Formula  Symmetry  Method  Remark  Mixing enthalpy with respect to P4/mmm CoNi₂Ga and P4/mmm AgNi₂Ga [meV/atom]
CoAgNi4Ga2  I4/mmm  WC  doubtful: it includes the strain energy of another functional's geometry  43.50